compound & space group & theory & result & measured \\
\hline
rocksalt YSb & Fm$\bar{3}$m, #225 & BLYP & formation energy -1.2 eV/atom & formation enthalpy -53 kcal/mol (NaCl type) \\
pyrochlore KOs$_{2}$O$_{6}$ & - & vdW-DF-cx & longitudinal speed of sound 6.10 km/s; transverse speed of sound 3.55 km/s; Debye temperature 481 K & Debye temperature 280 K (β-pyrochlore) \\
CsCuZrS3 & Cmcm & RPBE & formation energy -1.2 eV/atom & - \\
WB4 & P63/mmc & PBEsol, at 300 K with vibrations, on the crystal relaxed again in that & volume 8 Å³/atom & - \\